{"compound": "tetragonal RbCdIn2Cl5", "space_group": "I4/mcm, No. 140", "method": "r2SCAN+rVV10", "In 5p PDOS per atom integrated over occupied states": 0.9, "Cl 3p PDOS per atom integrated over occupied states": 5.6, "occupied Cl 3p band center relative to the valence band maximum [eV]": -3.19}